First-principles data

We ran HSE06 ΔSCF on r2SCAN geometries on a metal with a share of the trapped electrons at an O vacancy holding one H (charge -1; with two electrons trapped on metals) in amorphous InGaZnO4 of low density (4.75 g/cm³) (remark: not checked against measurements; a learned potential made the glass; without the cell's charged background, about 0.2 eV higher per unit of positive charge; some sites may ionize in a larger cell; some sites aren't minima in HSE06; most sites are probably less stable than at charge +1) and found that its site-averaged Ga 2p CLS (5 Ga sites, site BE minus mean Ga BE in the defect-free film) is -0.72 eV, its Ga 2p CLS (min. of 5 Ga sites, site BE minus average Ga BE in the defect-free film) is -1.12 eV and its maximum ΔE$_B$(Ga 2p) over 5 Ga-occupied sites, referenced to the mean for Ga in the defect-free film is 0.00 eV.

When the gas-phase dissociative electron attachment e⁻ + SiF(OMe)2 → SiF(OMe) + OCH3⁻ is calculated with CCSD(T)//ωB97X-D3(BJ) (remark: not checked against measurements), the E$_{th}$ (thermochemical, 0 K) is 1.28 eV.

When a Ga atom (bonded to 4 O; 3.40 Å from the defect) at an O vacancy (charge 0; the missing O was bonded to 1 In and 2 Ga; nearest metals In at 1.1 Å, Ga at 1.5 Å, Ga at 3.2 Å, Ga at 3.3 Å and Ga at 3.4 Å) in amorphous mixed oxide of indium, gallium and zinc in the atomic proportions 1:4:1 is calculated with r²SCAN (remark: not checked against measurements; a learned potential made the glass; includes a lasting rearrangement of the glass; with the core hole its sign may differ), the Ga 1s XPS binding energy shift (initial-state approximation) referenced to the mean of all Ga sites in the defect-free film is -0.15 eV and the initial-state ΔBE(Ga 1s) vs. the same atom without the defect is -0.17 eV.

We ran PBEsol on non-polar orthorhombic (Pbcn) Hf0.5Zr0.5O2 with S on 3.12% of the anion sites (stress-free, one quasi-random Hf16Zr16O62S2 cell) (remark: not checked against measurements) and found that its minimum pseudocubic lattice parameter is 4.990 Å, its intermediate pseudocubic lattice parameter is 5.219 Å and its length of the longest pseudocubic cell edge is 5.700 Å.

We ran BEEF-vdW on rescaled rev-vdW-DF2 geometries on inward hopping of H at the Si termination of tetragonal MoSi$_2$(112) (weakest-bound H_ads of 8 per cell (9.7 atoms nm⁻²), starting in the first 2.15 Å below the surface and ending 2.15–4.3 Å below it, both at minimum-energy sites, coadsorbates staying on the surface) (remark: not checked against measurements) and found that its overall energy barrier without zero-point correction is 0.31 eV.

When the aqueous cleavage of the Si-O bond of SiH2(OSiH3)-OSiH3 (a cluster model of hydrogen silsesquioxane) by water (helped by H3PO4) (associative attack at 1 molar etchant, with 3 more water molecules included explicitly) is calculated with ωB97M-V/C-PCM//B3LYP-D4 (remark: this method missed its lab check), the relative Gibbs energy of the pre-reactive complex (25 °C, separated reactants as zero) is 42.1 kJ mol⁻¹, the Gibbs activation energy ΔG‡ of TS1 measured from the separate reactants (3 H transfers with formation of the Si-O bond, 25 °C) is 87.2 kJ mol⁻¹, the ΔG(INT) vs. separated reactants (adduct, 25 °C) is 79.1 kJ mol⁻¹ and the relative Gibbs energy of the post-reaction complex (25 °C, separated reactants as zero) is 39.0 kJ mol⁻¹.

When the reaction of H$_3$O⁺(aq) with the SiO$_2$ model cluster SiF$_3$-OSi(OH)$_3$ that hydrolyzes the Si–O bond (associative attack at 1 molar etchant, with 3 more water molecules included explicitly) is calculated with ωB97M-V/C-PCM//B3LYP-D4 (remark: this method missed its lab check; the change with temperature is unreliable; probably too high, as the hydronium must stay beside the bond), the common logarithm of the transition-state theory (TST) rate per bond per second in 1 molar etchant at 80 °C is -1.4 and the common logarithm of the transition-state theory (TST) rate per bond per second in 1 molar etchant at 160 °C is -0.9.

When the gas-phase dissociative ionization e⁻ + Et2S2 → CH3CH2SSCH2⁺ (rearranged) + CH3 + 2 e⁻ (parent molecule: diethyl disulfide) is calculated with CCSD(T)//ωB97X-D3(BJ) (remark: not checked against measurements), the E$_{th}$ (thermochemical, 0 K) is 10.24 eV.

When a Nb–N defect pair (Nb$_{\mathrm{Hf}}$–N$_{\mathrm{i}}$) in monoclinic HfO$_2$ (C1 geometry, q = +2) is calculated with r²SCAN, the mean N–O distance (defect N to 2 O neighbours) is 1.462 Å and the total spin magnetic moment is 0 μB.

We ran LAK on r2SCAN geometries on an O atom (bonded to 3 In and 1 Ga; 3.60 Å from the defect) at an O vacancy holding two H (charge +2; as one H on metal and a hydroxyl; the missing O was bonded to 1 In, 2 Ga and 1 Zn; nearest metals Ga at 1.7 Å, Ga at 2.2 Å, In at 2.4 Å, Zn at 2.5 Å and Zn at 3.6 Å) in amorphous mixed oxide of indium, gallium and zinc in the atomic proportions 1:2:1 (remark: such values missed their lab check; a learned potential made the glass) and found that its electric quadrupole coupling constant C_Q of the O-17 nucleus is -2.58 MHz.

When the etch step (*Ge)(*GeH)2GeH + HF(g) + NH3(g) → (*Ge)(*GeH)2GeF + H2(g) + NH3(g) (HF replacing H, with NH3 as the proton's relay) on slab of Ge(110) whose top-layer atoms are each capped with one H (1.36 nm² slab model) is calculated with HSE06-D3(BJ)//r2SCAN+rVV10 with a CCSD(T) cluster correction (remark: r2SCAN+rVV10 missed its lab check on barriers), the activation energy from the adsorbed state is 1.81 eV, the TS energy relative to isolated reactants is 1.06 eV and the activation energy of the reverse reaction starting from the adsorbed products is 1.61 eV.

We ran HSE06 (partly with r2SCAN force constants) + T-matrix and Boltzmann transport on an interstitial N atom in diamond (C) (charge-neutral paramagnetic centers with 1 unpaired electron, N$_{def}$ = 1×10^20 cm^-3) (remark: the same calculation in r2SCAN missed its lab check; leaves out scattering by the defect's spin or reorientation; from a small supercell, whose images affect the defect strongly) and found that its average defect scattering rate of 4 THz phonons from the force-constant difference alone is 0.15 ns⁻¹, its average defect scattering rate of 6 THz phonons from the force-constant difference alone is 0.87 ns⁻¹, its average defect scattering rate of 8 THz phonons from the force-constant difference alone is 3.3 ns⁻¹, its average defect scattering rate of 12 THz phonons from the force-constant difference alone is 32 ns⁻¹, its average defect scattering rate of 16 THz phonons from the force-constant difference alone is 100 ns⁻¹ and its average defect scattering rate of 24 THz phonons from the force-constant difference alone is 80 ns⁻¹.

We ran HISS on the nitrogen-on-oxygen substitutional defect in amorphous indium-gallium-zinc oxide (In:Ga:Zn molar ratio of 2:1:1) (O site with In nearest neighbors at 2.10, 2.17, 2.19 and 2.38 Å before doping, E$_C$ − E$_F$ = 0, energies referred to ½N$_2$ and ½O$_2$) (remark: a learned potential made the glass; not checked against measurements, and a related check on crystals missed; a single hole may be bound too weakly; one site in one model) and found that its defect formation energy E^f[X^q] for q = 0 is 4.81 eV.

We ran ωB97X-D3(BJ) on gaseous MoCpH⁻ (sextet, anion of: (cyclopentadienyl)hydridomolybdenum) and found that its distance from the Mo centre to the nearest ligand C atom is 2.490 Å, its largest Mo–C separation between centre and ligand is 2.569 Å, its Mo–H interatomic distance (central atom to ligand) is 1.801 Å and its angle subtended at Mo by the cyclopentadienyl ring centre and the H atom is 136 degrees.

We ran transition-state theory on HSE06-D3(BJ)//r2SCAN+rVV10 with a ωB97M-V cluster correction on the etch step (*Si)(*SiH)2SiH + H2O(g) → (*Si)(*SiH)SiH(OH) + *SiH2 (H2O breaking the Si-Si chain bond) on slab of Si(110) whose top-layer atoms are each capped with one H (1.25 nm² slab model) (remark: r2SCAN+rVV10 missed its lab check on barriers) and found that its log10 of the reaction rate per free site in s⁻¹ from the gas phase at 1 Torr and 25 °C is -27.3, its log10 of the reaction rate per free site in s⁻¹ from the gas phase at 1 Torr and 250 °C is -14.5, its log10 of the reaction rate per free site in s⁻¹ from the gas phase at 1 Torr and 600 °C is -7.6 and its base-10 logarithm of the first-order rate constant in s⁻¹ for reaction of the adsorbed reactant at 25 °C is -21.0.

When the gas-phase dissociative ionization e⁻ + LaMeCl2 → LaCl2 + CH3⁺ + 2 e⁻ is calculated with ωB97M-V//ωB97X-D3(BJ) (remark: not checked against measurements), the E$_{th}$ (thermochemical, 0 K) is 12.60 eV.

When the product complex of the gas-phase ligand exchange Al(N(CH3)2)3 + BH3 → AlH(N(CH3)2)2 + BH2N(CH3)2 (spin-zero state) is calculated with PW6B95-D3(BJ)//ωB97X-D3(BJ) (remark: not checked against measurements), the enthalpy at 298 K with respect to the infinitely separated reactants is -244.6 kJ mol⁻¹.

We ran rev-vdW-DF2 on the reaction SiHCH3* → SiCH3* + H* on Si-terminated ZrSi2(021) (axes c < a < b) (remark: not checked against measurements) and found that its reaction energy relative to isolated adsorbed species, without coadsorbate interactions is -0.42 eV.

When TS1 (InCl$_2$(H$_2$O)-SbH$_2$ + HBr, In–Sb cleavage, InSb cluster model, aq.) (3 further explicit waters, etchant at 1 mol/L, its parts already together, a path on which the metal first binds the new group; at this point: In-Br forms) is calculated with B3LYP-D4/C-PCM, the r(In–Sb_leaving) is 2.785 Å, the absolute value of the imaginary frequency is 39 1/cm, the In···Br distance for the bond being formed is 3.247 Å and the ∠(forming bond, bond to LG) is 84 degrees.

When the surface reaction Ti(CH$_3$)F$_3$_ads + H_ads → TiF$_3$_ads + CH$_4$_ads on Al-terminated Al$_3$Ti(110) is calculated with RPBE//rev-vdW-DF2, the transition-state energy relative to the separately adsorbed reactants is 0.68 eV.

We ran optB88-vdW//rev-vdW-DF2 on SiO/Ru(10-11) (remark: the same calculation in rev-vdW-DF2 missed its lab check) and found that its binding energy to the surface (negative if bound) is -3.34 eV and its formation energy referenced to gas-phase H$_2$O, SiH$_4$ and H$_2$ is -2.12 eV.

When one excess Zn atom in hydrogenated a-SiCN at 39 at.% H (+1 charge state, Fermi level at the middle of the gap, averaged over supercells using the most stable site in each) is calculated with DD-PBE0 on r2SCAN geometries (remark: not checked against measurements; the glass is a bond-switching model), the solution energy with a gas-phase Zn atom as reference is 0.90 eV.

We ran rev-vdW-DF2//r2SCAN+rVV10 on the reaction HCl(g) → HCl(surface, split or whole) on 4H-SiC(0001), with one H on each top Si atom, after adsorbing 1.0 HCl per nm² (A = 0.98 nm² per surface cell) (remark: r2SCAN+rVV10 missed its lab check on metals; a rebuilt layer, which a real surface needn't reach; on the hexagonally stacked one of this polytype's two terraces) and found that its ΔE$_r$ averaged over coverage from 0 to this value is 0.36 eV.

When the gas-phase reaction Ti(NMe2)3(OEt) → Ti(NMe2)3(OH) + C2H4 is calculated with r2SCAN-D4//PBE0-D3(BJ) (remark: not checked against measurements), the ΔH‡_298K for a single step is 253.9 kJ mol⁻¹.

When an O–O defect pair (O$_{\mathrm{i}}$–O$_{\mathrm{i}}$) in cubic Y$_2$O$_3$ [Ia-3] (most stable geometry for each charge state) is calculated with r²SCAN (remark: not checked against measurements), the ε(0/2−) − E$_v$ is 1.08 eV, the pressure derivative of the (0/-2) level position above the valence-band maximum is 11 meV/GPa and the pressure coefficient of E$_C$ − ε(0/-2) is 17 meV/GPa.

When a cobalt adatom on molybdenum (110) is calculated with transition-state theory on PBEsol with r2SCAN+rVV10's prefactor (remark: the same calculation in r2SCAN+rVV10 missed its lab check on barriers; functionals disagree on its spin), the surface-diffusion hop rate per path, lowest-barrier direction, 25 °C is 2100 s⁻¹, the surface-diffusion hop rate per path, lowest-barrier direction, 100 °C is 140000 s⁻¹, the surface-diffusion hop rate per path, lowest-barrier direction, 250 °C is 1.7e+07 s⁻¹ and the surface-diffusion hop rate per path, lowest-barrier direction, 400 °C is 2.4e+08 s⁻¹.

We ran transition-state theory on r2SCAN+rVV10 on the reaction Si-O + HCl → Si-Cl + H-O of one molecule with one Si-O bond in H-free amorphous silicon oxycarbide with 9 at.% C (Si$_{42}$C$_{10}$O$_{64}$ model) (one representative site, d(Si–O) = 1.66 Å, ∠Si–O–Si = 129°, attacked Si bound to 3 O + 1 C, leaving O to 2 Si) (remark: not checked against measurements; the glass is a bond-switching model; no tunnelling or back reaction) and found that its log10(A/s⁻¹) at 900 °C (ZPE term included in A) is 11.2.

We ran rev-vdW-DF2//r2SCAN+rVV10 on a full inhibitor layer of (dimethylamino)trimethylsilane (bound by SiMe3(NMe2) + H* → SiC3H9* + C2H7N) on amorphous TiO2 with 4.1 OH per nm² (1.46 nm² cell, 3.4 molecules per nm²) (remark: r2SCAN+rVV10 missed its lab check on layers' densities and losses; one patch of a glass that a learned potential made) and found that its average energy change of the reaction per molecule is -0.95 eV and its reaction energy of putting back the most weakly held molecule is -0.92 eV.

When the gas-phase dissociation Si(O)Me⁺ → SiMe⁺ + O is calculated with ωB97M-V//ωB97X-D3(BJ) (remark: not checked against measurements), the ΔE of dissociation at 0 K is 4.78 eV.

When Si$_3$Ge:C (P-4m2, 4.17% of Si sites, [C] = 1.5×10²¹ cm⁻³) (ordered alloy, periodic array of neutral dopants, site beside 4 Si, at the undoped r2SCAN lattice, site symmetry -42m) is calculated with r²SCAN (remark: not checked against measurements; another form is close in energy, and other methods may prefer it), the dopant lattice expansion coefficient β = (Δa/a)/N is -8.14 Å^3 and the calculated shift in band-gap energy when only the dopants' lattice strain is included is -0.086 eV.

We ran r2SCAN ΔSCF on an O atom (bonded to 1 Ti at 1.70 Å and 1 Mg at 1.96 Å with an angle of 127°; bonded to the added Mg; 2.0 Å into the monoclinic HfO2(010) from the electrode's outer plane) at Mg on Hf's site (3.2 Å into the monoclinic HfO2(010) from the electrode's outer plane) in a stack of MIM structure with a monoclinic HfO$_2$(010) dielectric, TiN(001) electrodes and 3.7 × 10¹⁴ cm⁻² of excess O (remark: atoms' shifts narrowly missed their lab check; one small model of the interface) and found that its O 1s core-level shift relative to the same atom in the defect-free structure is -0.57 eV.

When the band of the scissor of NH2 bonded to Al (mixed with the scissor of NH2 bonded to Al and Mo; 5 modes per cell) at the reacting site after the step N-H* + MoO2Cl2 → N-MoO2Cl* + HCl on AlN(10-10) with all Al on-top sites singly occupied by NH$_2$ and all N on-top sites by H (A$_{cell}$ = 0.9 nm²) is calculated with PBEsol (remark: the product may have lower forms), the harmonic band position averaged over modes with intensities as weights is 1503 1/cm.